Simulation summary

Q: What does r2SCAN+rVV10 give for wurtzite AlN containing 16.7 at.% lutetium relative to total cations (film orientation (0001), -2% biaxial strain, Al40Lu8N48 simulation cell, one quasi-random structure)?
A: The V/N_cation is 21.94 Å^3, the ratio of lattice constants c/a is 1.632, the average internal structural parameter u is 0.3792 and the in-plane film stress, averaged over the two in-plane directions (tensile > 0) is -8.0 GPa.

Task: estimate the B2GP-PLYP-D3(BJ)//ωB97X-D3(BJ) result for the gas-phase bond fission of ReO(NH2) yielding Re(NH2) + O (remark: not checked against measurements).
Answer: bond dissociation energy D_0 6.96 eV

Q: What does r2SCAN+rVV10 give for an F atom (bonded to C; F-C 1.38 Å; one of 2 alike) of intact adsorbed hexafluorobutadiene on bare α-Al2O3(0001) (coverage 0.73 per nm²)?
A: The height h above the top non-H atom of the adsorbate-free slab is 3.4 angstrom.

Q: What does HSE06 hybrid DFT give for a V_O–H complex near the a-Al2O3/bixbyite In2O3(001) interface (5.2 angstroms inside the Al2O3 (amorphous) from interface 1) (remark: one site in one model; the passivant doesn't stay bonded at the defect)?
A: The integrated spin density in charge state +2 is 1 μB, the IAO-based partial atomic charge on H at total charge +2 is 0.06 e and the highest Hirshfeld atomic spin density, on H, q = +2 is 0.45 μB.

Q: What does DFT (PBEsol) give for a 5-atom Sb cluster on monolayer WS2 (lowest form found, unreacted with the surface) (remark: the same calculation in r2SCAN+rVV10 missed its lab check)?
A: The Eb/n relative to isolated adatoms (positive = attractive) is 2.33 eV, the energy to remove one atom from the cluster as an isolated adatom is 1.73 eV, the cluster binding energy per atom with respect to atoms in vacuum (> 0 if bound) is 2.53 eV and the E_3 + E_2 − EN (adsorbed clusters, N the total number of atoms) is 2.55 eV.

Q: What does PBE0-D3(BJ)//ωB97X-D3(BJ) give for the gas-phase dissociative ionization e⁻ + SiPhCl3 → SiPhCl2 + Cl⁺ + 2 e⁻ (remark: not checked against measurements)?
A: The thermodynamic threshold energy at 0 K is 17.59 eV.

Task: estimate the B3LYP-D4/C-PCM result for the first intermediate formed when OH⁻ cleaves the Si-N bond of Si(NH2)(OH)2-NHSiH3 (a silicon nitride model cluster) in water (3 further explicit waters, etchant at 1 mol/L, associative path; at this point: adduct).
Answer: Si–N(leaving group) distance 1.754 angstrom

Q: What does HSE06 on r2SCAN+rVV10 geometries give for Si-substituted wurtzite Al0.75Sc0.25N (cation-site fraction 6.25%) with compensating cation vacancies (cation-site fraction 2.08%) (relaxed lattice parameters and positions (zero stress), one Al32Sc12Si3N48 SQS, no configurational averaging) (remark: this method missed its lab check)?
A: The calculated band-gap energy (counting any defect levels) is 4.00 eV.